Calculated properties

With PBE0-D3(BJ)/SMD//B3LYP-D4, we obtain for the attack of water on Si(OH)$_{3}$-OTi(OH)$_{3}$ (a cluster representing titanium silicate) that breaks the Si–O bond in aqueous solution (+3 explicit H2O, pure H2O, associative) (remark: this method missed its lab check; the metal has fewer neighbors than in many solids, so may react far more easily than its film; the metal may hold too few waters; forms with a further bridge, which can be much lower, were left out) a Gibbs free energy barrier at 25 °C (largest rise from the reactants or any preceding minimum) of 76.5 kJ/mol and a per-bond log10 TST rate (rate in s⁻¹) in water alone at T = 25 °C of -0.6. Calculations on the Si(SiH$_{3}$)$_{2}$F-SiH$_{3}$ + HO$_{2}$⁻ reaction in water (Si–Si bond oxidation, silicon cluster model) (stepwise oxidation mechanism, 3 additional explicit waters, etchant concentration 1 mol/L) with PBE0-D3(BJ)/SMD//B3LYP-D4 (remark: this method missed its lab check; rough, as its top isn't a saddle) yield an effective activation Gibbs energy at 25 °C (maximum rise above the lowest preceding minimum, reactants and off-path minima included) of 31.4 kJ/mol and a common logarithm of the transition-state theory (TST) rate per bond per second in 1 molar etchant at 25 °C of 7.3. Calculations on HF-induced Si–Si bond scission in the silicon model cluster SiF$_{3}$–SiH$_{3}$ in the aqueous phase (3 added explicit waters, c(etchant) = 1 mol/L, along the associative path) with r2SCAN-D4/SMD//B3LYP-D4 (remark: this method missed its lab check; a lower path may exist) yield a Gibbs free energy barrier at 25 °C (largest rise from the reactants or any preceding minimum) of 94.1 kJ/mol and a common logarithm of the transition-state theory (TST) rate per bond per second in 1 molar etchant at 25 °C of -3.7. With ωB97M-V/SMD//B3LYP-D4, we obtain for the aqueous cleavage of the Si-Ge bond of Si(GeH3)(OH)2-GeH3 (a cluster model of SiGe) by water (helped by HF) (3 further explicit waters, etchant at 1 mol/L, an alternative to the lowest path found, associative path) (remark: this method missed its lab check; ωB97M-V's barriers for Ge and SiGe are far above those from measured etch rates) a Gibbs free energy barrier at 25 °C (largest rise from the reactants or any preceding minimum) of 88.7 kJ/mol. Calculations on the aqueous cleavage of the Si-O bond of Si(OSiH3)(OH)2-OSiH3 (a cluster model of SiO2) by two HF (3 further explicit waters, etchant at 1 mol/L, its parts already together, an alternative to the lowest path found, associative path) with ωB97M-V/C-PCM//B3LYP-D4 (remark: this method missed its lab check) yield a Gibbs free energy barrier at 25 °C (largest rise from the reactants or any preceding minimum) of 67.8 kJ/mol. Calculations on the rupture of the Ge–H bond of the Ge model cluster GeH$_{2}$(GeH$_{3}$)–H by HF(aq) (direct reaction in 1 M etchant without forming an adduct, 3 extra explicit solvent waters) with PBE0-D3(BJ)/SMD//B3LYP-D4 (remark: this method missed its lab check; ωB97M-V's barriers for Ge and SiGe are far above those from measured etch rates) yield a Gibbs free energy barrier at 25 °C (largest rise from the reactants or any preceding minimum) of 140.4 kJ/mol and a common logarithm of the transition-state theory (TST) rate per bond per second in 1 molar etchant at 25 °C of -11.8. Calculations on Ge–Si bond cleavage in Ge(SiH$_{3}$)(OH)$_{2}$-SiH$_{3}$ (a cluster model of SiGe) by HF$_{2}$⁻ in aqueous solution (direct reaction in 1 M etchant without forming an adduct, 4 extra explicit solvent waters) with r2SCAN-D4/SMD//B3LYP-D4 (remark: this method missed its lab check; ωB97M-V's barriers for Ge and SiGe are far above those from measured etch rates) yield a Gibbs free energy barrier at 25 °C (largest rise from the reactants or any preceding minimum) of 126.1 kJ/mol and a common logarithm of the transition-state theory (TST) rate per bond per second in 1 molar etchant at 25 °C of -9.3. With DLPNO-CCSD(T)/CBS//B3LYP-D4 plus ωB97M-V/SMD solvation, we obtain for Si-Si bond oxidation by HOCl in water (silicon cluster model SiH$_{2}$(SiH$_{3}$)-SiH$_{3}$) (3 additional explicit water molecules, 1 M etchant, single-step oxidation) (remark: this method missed its lab check) a Gibbs free energy barrier at 25 °C (largest rise from the reactants or any preceding minimum) of 118.2 kJ/mol and a common logarithm of the transition-state theory (TST) rate per bond per second in 1 molar etchant at 25 °C of -7.9. With r2SCAN-D4/SMD//B3LYP-D4, we obtain for the aqueous cleavage of the Si-O bond of Si(OH)-O at a corner of the prism Si6O9, on the edge between its two triangles, whose other corners bear H (a cluster model of SiO2) by F⁻ (3 added explicit waters, c(etchant) = 1 mol/L, along the associative path) (remark: this method missed its lab check) a Gibbs free energy barrier at 25 °C (largest rise from the reactants or any preceding minimum) of 51.1 kJ/mol and a common logarithm of the transition-state theory (TST) rate per bond per second in 1 molar etchant at 25 °C of 3.8. Calculations on B–O bond scission via acidic hydrolysis with H$_{3}$O⁺(aq) in the B(OH)$_{2}$–OSi(OH)$_{3}$ cluster model of borosilicate glass (3 additional explicit H₂O, etchant at 1 mol L⁻¹, alternative pathway (associative) rather than the lowest found) with LC-ωPBE-D3(BJ)/SMD//B3LYP-D4 (remark: this method missed its lab check; probably too high, as the hydronium must stay beside the bond) yield a Gibbs free energy barrier at 25 °C (largest rise from the reactants or any preceding minimum) of 73.2 kJ/mol. Calculations on the Ge–Si bond-breaking step for Ge(OSiH$_{3}$)(SiH$_{3}$)$_{2}$-SiH$_{3}$ + OH⁻ in aqueous solution (cluster model of the SiGe underlying the native oxide) (3 added explicit waters, c(etchant) = 1 mol/L, along the associative path) with LC-ωPBE-D3(BJ)/SMD//B3LYP-D4 (remark: this method missed its lab check; rough, as its top isn't a saddle; ωB97M-V's barriers for Ge and SiGe are far above those from measured etch rates) yield a Gibbs free energy barrier at 25 °C (largest rise from the reactants or any preceding minimum) of 115.8 kJ/mol and a common logarithm of the transition-state theory (TST) rate per bond per second in 1 molar etchant at 25 °C of -7.5. With LC-ωPBE-D3(BJ)/SMD//B3LYP-D4, we obtain for the aqueous cleavage of the Si-N bond of Si(NH2)3-NHSiH3 (a cluster model of silicon nitride) by OH⁻ (3 further explicit waters, etchant at 1 mol/L, associative path) (remark: this method missed its lab check; ωB97M-V's Si-N barriers are far below those from measured etch rates) a Gibbs free energy barrier at 25 °C (largest rise from the reactants or any preceding minimum) of 69.7 kJ/mol and a common logarithm of the transition-state theory (TST) rate per bond per second in 1 molar etchant at 25 °C of 0.6. With r2SCAN-D4/SMD//B3LYP-D4, we obtain for Si–N bond cleavage in Si(CH$_{3}$)(OH)$_{2}$-NHSiH$_{3}$ (a cluster model of SiCN) by OH⁻ in aqueous solution (3 added explicit waters, c(etchant) = 1 mol/L, along the associative path) (remark: this method missed its lab check; ωB97M-V's Si-N barriers are far below those from measured etch rates) a Gibbs free energy barrier at 25 °C (largest rise from the reactants or any preceding minimum) of 57.0 kJ/mol and a common logarithm of the transition-state theory (TST) rate per bond per second in 1 molar etchant at 25 °C of 2.8. Calculations on F⁻-assisted hydrolysis of the Si–N bond in the silicon nitride cluster model Si(NH$_{2}$)$_{2}$(OH)-NHSiH$_{3}$ in aqueous solution (3 added explicit waters, c(etchant) = 1 mol/L, along the associative path) with ωB97M-V/SMD//B3LYP-D4 (remark: this method missed its lab check; ωB97M-V's Si-N barriers are far below those from measured etch rates) yield a Gibbs free energy barrier at 25 °C (largest rise from the reactants or any preceding minimum) of 75.6 kJ/mol, a common logarithm of the transition-state theory (TST) rate per bond per second in 1 molar etchant at 25 °C of -0.5 and a per-bond log_10(k$_{TST}$/L mol⁻¹ s⁻¹) at 25 °C in the dilute limit of -0.5. With LC-ωPBE-D3(BJ)/SMD//B3LYP-D4, we obtain for the aqueous oxidation of the Si-Si bond of SiH(OH)-SiH2 in the ring SiH(OH)(SiH2)3 (a cluster model of amorphous silicon) by HO2⁻ (stepwise oxidation mechanism, 3 additional explicit waters, etchant concentration 1 mol/L) (remark: this method missed its lab check) a Gibbs free energy barrier at 25 °C (largest rise from the reactants or any preceding minimum) of 26.3 kJ/mol and a common logarithm of the transition-state theory (TST) rate per bond per second in 1 molar etchant at 25 °C of 8.2. Calculations on the Si-O hydrolysis step in acidic wet etching of SiO$_{2}$ (modeled by the SiF$_{3}$-OSi(OH)$_{3}$ cluster) with aqueous H$_{3}$O⁺ (3 added explicit waters, c(etchant) = 1 mol/L, along the associative path) with ωB97M-V/C-PCM//B3LYP-D4 (remark: this method missed its lab check; probably too high, as the hydronium must stay beside the bond) yield a Gibbs free energy barrier at 25 °C (largest rise from the reactants or any preceding minimum) of 83.0 kJ/mol and a common logarithm of the transition-state theory (TST) rate per bond per second in 1 molar etchant at 25 °C of -1.8. With ωB97M-V/SMD//B3LYP-D4, we obtain for the aqueous cleavage of the Si-O bond of SiF3-OSO2OH (a cluster model of SiO2 in sulfuric acid) by OH⁻ (3 further explicit waters, etchant at 1 mol/L, associative path) (remark: this method missed its lab check) a Gibbs free energy barrier at 25 °C (largest rise from the reactants or any preceding minimum) of 21.2 kJ/mol and a common logarithm of the transition-state theory (TST) rate per bond per second in 1 molar etchant at 25 °C of 9.1. With LC-ωPBE-D3(BJ)/SMD//B3LYP-D4, we obtain for the aqueous oxidation of the Ge-Si bond of GeH(OH)2-SiH3 (a cluster model of SiGe) by HO2⁻ (3 further explicit waters, etchant at 1 mol/L, multistep oxidation) (remark: this method missed its lab check; ωB97M-V's barriers for Ge and SiGe are far above those from measured etch rates) a Gibbs free energy barrier at 25 °C (largest rise from the reactants or any preceding minimum) of 65.6 kJ/mol and a common logarithm of the transition-state theory (TST) rate per bond per second in 1 molar etchant at 25 °C of 1.3. Calculations on the aqueous etch step in which F⁻ breaks the Si-O bond of Si(OH)$_{3}$-OH (3 added explicit waters, c(etchant) = 1 mol/L, along the associative path) with DLPNO-CCSD(T)/CBS//B3LYP-D4 plus ωB97M-V/SMD solvation (remark: this method missed its lab check) yield a Gibbs free energy barrier at 25 °C (largest rise from the reactants or any preceding minimum) of 78.6 kJ/mol and a common logarithm of the transition-state theory (TST) rate per bond per second in 1 molar etchant at 25 °C of -1.0. Calculations on Si-Si bond oxidation by H$_{2}$O$_{2}$ in water (silicon cluster model SiF$_{3}$-Si(SiH$_{3}$)$_{3}$) (stepwise oxidation mechanism, 3 additional explicit waters, etchant concentration 1 mol/L) with ωB97M-V/SMD//B3LYP-D4 (remark: this method missed its lab check) yield a Gibbs free energy barrier at 25 °C (largest rise from the reactants or any preceding minimum) of 55.9 kJ/mol, a common logarithm of the transition-state theory (TST) rate per bond per second in 1 molar etchant at 25 °C of 3.0 and a per-bond log_10(k$_{TST}$/L mol⁻¹ s⁻¹) at 25 °C in the dilute limit of 3.0. Calculations on the hydrolytic cleavage of the Si-Si bond of Si(SiH$_{3}$)$_{2}$(OH)-SiH$_{3}$ in liquid water (cluster model for Si) (6 additional explicit water molecules, pure water, associative pathway, not the lowest one found) with r2SCAN-D4/SMD//B3LYP-D4 (remark: this method missed its lab check) yield a Gibbs free energy barrier at 25 °C (largest rise from the reactants or any preceding minimum) of 97.7 kJ/mol. Calculations on Si–O bond breaking by HF$_{2}$⁻(aq) in the SiF$_{3}$-OB(OH)$_{2}$ cluster model of borosilicate glass (3 extra explicit H2O, [etchant] = 1 M, second alternative to the lowest path found, associative) with LC-ωPBE-D3(BJ)/SMD//B3LYP-D4 (remark: this method missed its lab check; rough, as a constrained structure stands in for a saddle) yield a Gibbs free energy barrier at 25 °C (largest rise from the reactants or any preceding minimum) of 23.7 kJ/mol. With PBE0-D3(BJ)/SMD//B3LYP-D4, we obtain for HF attack on Si(OH)F$_{2}$-H with Si–H cleavage in water (3 additional explicit H₂O, etchant at 1 mol L⁻¹, alternative pathway (associative) rather than the lowest found) (remark: this method missed its lab check) a Gibbs free energy barrier at 25 °C (largest rise from the reactants or any preceding minimum) of 64.7 kJ/mol. Calculations on the Ge(OH)$_{3}$-NHGe(OH)$_{3}$ + OH⁻ reaction in water (Ge–N cleavage, cluster model of an oxidized Ge nitride surface) (3 added explicit waters, c(etchant) = 1 mol/L, along the associative path) with ωB97M-V/SMD//B3LYP-D4 (remark: this method missed its lab check) yield a Gibbs free energy barrier at 25 °C (largest rise from the reactants or any preceding minimum) of 28.7 kJ/mol and a common logarithm of the transition-state theory (TST) rate per bond per second in 1 molar etchant at 25 °C of 7.8.